Computed values

With r²SCAN+rVV10, quasi-harmonic to first order, we obtain for pilsenite (Bi4Te3) in R-3m an average linear thermal expansion coefficient from 300 to 1000 K calculated with r2SCAN of 13.7 ppm/°C, a constant-volume thermal pressure coefficient at 300 K from the r2SCAN functional of 1.32 MPa/K, a r2SCAN-calculated mean Grüneisen constant at 300 K of 1.13 and a r²SCAN orientation-averaged coefficient of linear thermal expansion at 300 K of 13.6 ppm/°C. Calculations on ZnAlPS in #160 with r²SCAN+rVV10, quasi-harmonic to first order yield an average linear thermal expansion coefficient from 300 to 1000 K calculated with r2SCAN of 6.3 ppm/°C, a constant-volume thermal pressure coefficient at 300 K from the r2SCAN functional of 1.35 MPa/K, a r2SCAN-calculated mean Grüneisen constant at 300 K of 0.76 and a r²SCAN orientation-averaged coefficient of linear thermal expansion at 300 K of 5.4 ppm/°C. Calculations on BiAs in R3m with r²SCAN+rVV10, quasi-harmonic to first order yield an average linear thermal expansion coefficient from 300 to 1000 K calculated with r2SCAN of 10.7 ppm/°C, a constant-volume thermal pressure coefficient at 300 K from the r2SCAN functional of 1.24 MPa/K, a Grüneisen γ (300 K, r²SCAN + dispersion correction) of 0.858 and a r²SCAN orientation-averaged coefficient of linear thermal expansion at 300 K of 10.5 ppm/°C. Calculations on MgZn2Te3 in Cc with r²SCAN+rVV10, quasi-harmonic to first order yield an average linear thermal expansion coefficient from 300 to 1000 K calculated with r2SCAN of 7.4 ppm/°C, a constant-volume thermal pressure coefficient at 300 K from the r2SCAN functional of 0.97 MPa/K, a r2SCAN-calculated mean Grüneisen constant at 300 K of 0.73 and a r²SCAN orientation-averaged coefficient of linear thermal expansion at 300 K of 7.0 ppm/°C. Calculations on La$_{2}$InTe in #63 with r²SCAN+rVV10, quasi-harmonic to first order yield an average linear thermal expansion coefficient from 300 to 1000 K calculated with r2SCAN of 11.1 ppm/°C, a constant-volume thermal pressure coefficient at 300 K from the r2SCAN functional of 1.77 MPa/K, a Grüneisen γ (300 K, r²SCAN + dispersion correction) of 1.434 and a r²SCAN orientation-averaged coefficient of linear thermal expansion at 300 K of 10.8 ppm/°C.